Computed values

formula, symmetry, case, theory, magnetic moment of In (in the lowest state) [μB], relaxation volume (in the lowest state) [Å³], shortest In-Si distance (in the lowest state) [Å], shortest In-Nb distance (in the lowest state) [Å]
niobium disilicide, "P6222, no. 180", In(i) migration, DFT (r2SCAN), 0, 26.7, 2.66, 2.73